Simulation summary

Calculations on Sn4SbAs3S2Te8 (Cm) with HSE06 hybrid DFT (remark: doubtful: it includes the strain energy of another functional's geometry) yield an energy of mixing from Sn2Sb2STe4 and Sn2As2STe4 in the P-3m1 structure of 1.235 meV/atom.